DFT (r2SCAN) predicts that Pt$_{6}$FeIr (P-3m1) (using the Rh$_{6}$FeIr cell parameters) has a mean nearest-neighbor separation of 2.634 angstrom and an avg. NN distance at the Pt site (12 neighbors) of 2.691 angstrom.